According to r2SCAN meta-GGA, NdIrSi3 (space group I4mm) (remark: 4f moments left out) has a net moment of 0.00 μB/atom.

At the r2SCAN meta-GGA level, CoAsO₄ (space group Cmmm) shows a net moment of 0.00 μB/atom.